{"formula": "orthorhombic MgRuGe₂", "sg": "Cmcm", "xc": "r²SCAN", "absorption cross section per unit volume of a small sphere in water from 400 to 700 nm [μm²/μm³]": 9.4, "absorption cross section per unit volume of a small sphere in water from 700 to 1350 nm [μm²/μm³]": 4.7}
{"formula": "tetragonal LaZnBi₂", "sg": "P4/nmm", "xc": "r2SCAN+rVV10", "absorption cross section per unit volume of a small sphere in water from 400 to 700 nm [μm²/μm³]": 11, "absorption cross section per unit volume of a small sphere in water from 700 to 1350 nm [μm²/μm³]": 4.5}
{"formula": "orthorhombic BaCuIn", "sg": "Pnma", "xc": "r²SCAN", "absorption cross section per unit volume of a small sphere in water from 400 to 700 nm [μm²/μm³]": 17, "absorption cross section per unit volume of a small sphere in water from 700 to 1350 nm [μm²/μm³]": 4.5}
{"formula": "Pd4CuSn", "sg": "C2/m", "xc": "r²SCAN", "absorption cross section per unit volume of a small sphere in water from 400 to 700 nm [μm²/μm³]": 22, "absorption cross section per unit volume of a small sphere in water from 700 to 1350 nm [μm²/μm³]": 5.0}
{"formula": "orthorhombic LaNi₅Si₂", "sg": "Immm", "xc": "r²SCAN", "absorption cross section per unit volume of a small sphere in water from 400 to 700 nm [μm²/μm³]": 20, "absorption cross section per unit volume of a small sphere in water from 700 to 1350 nm [μm²/μm³]": 4.6}
{"formula": "Ta2Se3", "sg": "C2/m", "xc": "r2SCAN+rVV10", "absorption cross section per unit volume of a small sphere in water from 400 to 700 nm [μm²/μm³]": 12, "absorption cross section per unit volume of a small sphere in water from 700 to 1350 nm [μm²/μm³]": 5.1}
{"formula": "TiVB4", "sg": "Immm", "xc": "r²SCAN", "absorption cross section per unit volume of a small sphere in water from 400 to 700 nm [μm²/μm³]": 15, "absorption cross section per unit volume of a small sphere in water from 700 to 1350 nm [μm²/μm³]": 5.8}
{"formula": "monoclinic Sc₄BiSbTe₂", "sg": "P2/m", "xc": "r2SCAN+rVV10", "absorption cross section per unit volume of a small sphere in water from 400 to 700 nm [μm²/μm³]": 13, "absorption cross section per unit volume of a small sphere in water from 700 to 1350 nm [μm²/μm³]": 10}